Simulation summary

Task: estimate the r2SCAN+D3(BJ) result for scheelite strontium tungsten oxide.
Answer: static dielectric constant 8.6
As measured, it has a static permittivity of 8.1 (scheelite, ceramic, microwave frequency).